- amorphous Si–N (42.9 at.% Si and 57.1 at.% N), H_N, mean value for the sites sampled: HSE06 (remark: this method missed its lab check in oxides; a learned potential made the glass; only 1 of 6 sites gave a value) vertical level above valence band (charge 0 to +1) -0.25 eV, vertical level below conduction band (charge 0 to +1) 4.39 eV, vertical level above valence band (charge 0 to -1) 4.60 eV, vertical level below conduction band (charge 0 to -1) -0.12 eV
- amorphous O₀.₇₁₄₃Ta₀.₂₈₅₇, C_Ta, mean value for the sites sampled: HSE06 (remark: this method missed its lab check; a learned potential made the glass; only 1 of 6 sites gave a value) vertical level above valence band (charge -2 to -1) 1.38 eV, vertical level below conduction band (charge -2 to -1) 3.46 eV